Computed values

We ran DFT-r2SCAN on KHf3Ti6Sn2Bi3 [No. 12] and found that its volume is 23 A^3/atom.
We ran DFT-HSE06 on SrTa2O4 [No. 57] and found that its volume is 13 A^3/atom.
When ordered Sr0.5Ca0.5HfO3 [No. 146] is calculated with r2SCAN+rVV10, the volume is 13 A^3/atom.
When Rb13K4CuC18O18N18 [P1] is calculated with DFT-r2SCAN, the volume is 16 A^3/atom.
When AlTcN2 [No. 5] is calculated with DFT-r2SCAN, the volume is 11 A^3/atom.
We ran DFT-r2SCAN on SrPt5Si [No. 123] and found that its volume is 17 A^3/atom.
We ran DFT-r2SCAN on Na3Sc8Zr3S16 [No. 194] and found that its volume is 20 A^3/atom.
We ran DFT-r2SCAN on Y3NiPd [No. 12] and found that its volume is 24 A^3/atom.